Task: estimate the PBEsol ΔSCF on r2SCAN+rVV10 geometries result for a C atom (bonded to 2 Ru and 2 Al of the surface) of reacted CF (split into C (on Al and Ru) and F (on Al and Ru)) on clean RuAl(110) surface (coverage 1.00 per nm²) (remark: its lab check passed, but had no case like this; other products may be lower).
Answer: C 1s core-electron binding energy (CEBE) from EF on a scale anchored to one measured line 283.58 eV

Task: estimate the DFT-r2SCAN result for interstitial H in non-crystalline In-Zn oxide of metal ratio In:Zn = 1:2 (156-atom sample no. 3) (remark: a learned potential made the glass; not checked against measurements; the RPA puts such levels lower in energy; the trap may ionise in a larger cell).
Answer: E_CBM − ε(+1/-1), each charge state in its own ground-state site -0.90 eV

Task: estimate the rev-vdW-DF2 result for the H-MoSTe/WSe2 heterobilayer with AbA BaB stacking (top layer Te-Mo-S from the bottom up) (sites lettered from the bottom, anions in capitals, strained to a common lattice) (remark: not checked against measurements).
Answer: electrostatic potential of the top vacuum region relative to the bottom one -1373.2 mV, interlayer shear frequency ωS in the rigid-layer model 18.4 cm-1 and LB mode frequency (rigid-layer approximation) 28.7 cm-1

Q: What does DFT (LDA) give for t-phase HfO2 (space group P42/nmc) (clamped to the polar phase's (111) plane at 0% biaxial strain, in its own lowest orientation) (remark: not checked against measurements)?
A: The mean optical dielectric constant is 5.22.

Q: What does r2SCAN with a full core hole give for the mean spectrum of 8 random O atoms in InGaZnO4 (amorphous, low density, 5.53 g/cm³) (defect-free, quenched sample 4, 1 eV broadening, energy scale calibrated to ZnO's measured peak) (remark: not checked against measurements; a learned potential made the glass)?
A: The O K-edge absorption cross section at the 1st of 2 peaks is 0.90 Mb and the O K-edge absorption cross section at the 2nd of 2 peaks is 0.82 Mb.

Task: estimate the HSE06 on r2SCAN geometries result for a Zn atom (bonded to 3 O; to 4 O without the defect; 2.63 Å from the defect) at an O vacancy holding one H (charge +1; as H on metal; the missing O was bonded to 1 Ga and 2 Zn; nearest metals Ga at 1.9 Å, Zn at 2.0 Å, Zn at 2.6 Å, Zn at 2.8 Å and Zn at 2.9 Å) in a-GaZnO (Ga:Zn = 1:5) (remark: such values missed their lab check; a learned potential made the glass; includes a lasting rearrangement of the glass).
Answer: ⁶⁷Zn quadrupole coupling constant (C_Q) 52.6 MHz

Q: What does LAK + Boltzmann transport with a constant mean free path give for ZrNiSi (space group Pnma) (r2SCAN structure, axes b < a < c) (remark: the same calculation in r2SCAN missed its lab check)?
A: The apparent charge-carrier density from the modulus of the mean Hall constant at 295 K is 0.396 ×10²² cm⁻³ and the Hall mobility at 295 K normalized to a 1 nm mean free path is 1.59 cm²/Vs.

Q: What does DFT-PBEsol give for the exchange of a solute Mn atom with a neighboring Ru vacancy in Ru (space group P63/mmc) (2.7 Å jump with fractional vector 1, 1, 0) (remark: not checked against measurements)?
A: The energy barrier Eb is 1.54 eV.